DFT results

HSE06 hybrid DFT run on ScGa3Al2 (P-3m1) (remark: doubtful: it includes the strain energy of another functional's geometry) finished: formation energy from the elements = -0.27 eV atom⁻¹
r2SCAN meta-GGA run on In2ScAsS3 (Cm) (remark: doubtful: two programs disagree under PBEsol) finished: density ρ = 3.684 g/cm³, lattice parameter along the a axis = 14.07 Å
optB88-vdW run on Fe5Ga (C2/m), under uniaxial strain of +2.4% in the [010] direction finished: net spin moment = 1.88 μ_B/atom
DD-RSH-CAM run on SrLa2Se2F4 (I4/mmm) finished: computed Eg (direct) = 2.875 eV
r2SCAN-L run on Ga3AlN2SbP (Cm) finished: computed electronic band gap = 0.00 eV
DFT-LDA run on SrPdH4 (Immm) finished: volume = 11.4 Å^3/atom
PET-OMat-S (machine-learned potential) run on SnPb5Se6 (P-31m) (remark: without LO-TO splitting) finished: highest phonon wavenumber at q = 0 (without LO–TO splitting) = 144 1/cm
r2SCAN meta-GGA run on cubic KTaO3, +3.6% shear, axes [110] and [001] finished: lowest Γ-point phonon frequency excluding acoustic modes (imaginary reported as negative) = -60.81 1/cm